We ran r2SCAN+U on ordered Ba0.125Sr0.875FeO3 [Pm-3m] and found that its net magnetic moment μ is 0.8 Bohr magnetons per atom.
When NbNi6Te2 [I4mm] is calculated with r2SCAN meta-GGA, the net magnetic moment μ is 0.0 Bohr magnetons per atom.
When C15H16N2O5 [P21] is calculated with r2SCAN+rVV10, the energy above the convex hull is 249 meV/atom, the E_coh per atom is 4.91 eV/atom and the mass per unit volume is 1.48 g/cm3.
When CsRb2YF6 [C2/m] is calculated with r2SCAN meta-GGA, the VB1–VB2 splitting is 0.00 eV.
When Mg5Rh6P [Immm] is calculated with r2SCAN meta-GGA, the CIELAB lightness is 78, the CIE 1976 a* coordinate is 0.00, the b* (CIELAB color) is 4 and the CIELAB chroma C* is 4.
When Pr2Zn17 [R-3m] is calculated with r2SCAN meta-GGA, the E_f is -0.3 eV/atom.
When calcium orthogermanate [P2_1/c] is calculated with HSE06 hybrid DFT, the computed minimum direct band gap is 5.54 eV and the computed SOC-corrected band gap is 5.54 eV.
When Na5AgO4 [C2/m] is calculated with r2SCAN meta-GGA, the computed minimum direct band gap is 1.61 eV.
When CaFe4B4 [P42/n] is calculated with r2SCAN meta-GGA, the average atomic basin volume of calcium from Bader analysis is 12.1 Å^3, the average atomic basin volume of iron from Bader analysis is 10.7 Å^3 and the average atomic basin volume of boron from Bader analysis is 10.1 Å^3.
When Na3CuF7 [Cm] is calculated with r2SCAN meta-GGA, the E_f is -2.2 eV/atom.
We ran r2SCAN meta-GGA on Ca4MgIr [C2/c] (remark: elastically unstable) and found that its C44 is 6.3 GPa, its C55 is 11.4 GPa, its C66 is -7.9 GPa, its C15 is 2.3 GPa, its C25 is 2.1 GPa and its C35 is -6.7 GPa.
When Ba2Sr3LaTe6 [C2/m] is calculated with r2SCAN+rVV10, the net magnetic moment μ is 0.0 Bohr magnetons per atom.